Computed values

When a neutral N atom on Si's site in H-terminated Si(001)-(2×1) slab with both in-plane lattice constants changed by −3.0% (2.22 nm² cell) is calculated with RPBE//r2SCAN+rVV10 (remark: r2SCAN+rVV10 missed its lab check), the segregation energy from the ninth atomic layer to the top atomic layer, with that site's H gone to the gas as ½ H2 (negative if favourable) is -1.46 eV. We ran r2SCAN molecular dynamics on the recoil ejection of F from the surface of ZrO$_2$($\bar{1}$11) (monoclinic, fluorinated, 18.0 F/nm²) (kick along the outward normal to the F atom, which has 2 F-Zr bonds to the surface and lies 0.86 Å below the highest atom, 1.33 nm² cell at 0 K, one trajectory after a recoil of 8.146 eV) and found that its magnetization integrated over the atomic spheres of the F at 6.07 fs is 0.00 μB, its magnetization integrated over the atomic spheres of the F at 12.95 fs is 0.00 μB, its magnetization integrated over the atomic spheres of the F at 19.68 fs is 0.00 μB, its magnetization integrated over the atomic spheres of the F at 29.31 fs is 0.00 μB, its magnetization integrated over the atomic spheres of the F at 40.81 fs is 0.38 μB and its magnetization integrated over the atomic spheres of the F at 53.88 fs is 0.46 μB. When the second transition state in the aqueous oxidation of the Si-Si bond of Si(SiH3)3-SiH3 (a cluster model of silicon) by peracetic acid with HF (3 further explicit waters, etchant at 1 mol/L, its parts already together, multistep oxidation; at this point: Si-O forms, Si-Si breaks, O-O breaks and H transfer) is calculated with B3LYP-D4/C-PCM, the length of the Si–Si bond to the leaving group is 2.429 angstrom, the imag. freq. (abs. value) is 401 1/cm, the Si-O distance (forming bond) is 2.623 angstrom and the ∠(incoming group···central atom–leaving group) is 43 deg. We ran PBEsol on HSE06 geometries on Si on Hf's site next to Si on Hf's site in HfSiO4 (I41/amd) (charge +3, spin 3/2, about C1 symmetry, nucleus: Si with 4 O at 1.60 to 1.71 Å, part of the defect, 7.06 Å from the atom with the most spin) and found that its spin density integrated over the atom's Voronoi cell is 0.000 electrons.